{"formula": "4H-SiC", "sg": "P6₃mc", "case": "gold incorporated on the silicon sublattice, polytype: 4H, charge: -1, electron spin: 1, site: hexagonal Si, symmetry: ~Cs", "xc": "r2SCAN on HSE06 geometries", "remark": "the ground state is unsure", "net spin on all the Au atoms [electrons]": 0.44, "net spin on all the C atoms [electrons]": 1.39, "net spin on all the Si atoms [electrons]": 0.17}